compound, system, functional, remark, net spin moment of the cell [μB], largest spin moment on one atom [μB]
CuAu-ordered copper indium disulfide, "Pd on the In site, 1 in 8", DFT-r2SCAN, "doubtful: the moment doesn't fit the electron count, so bands are partly filled on this k-mesh", 1.889, 0.638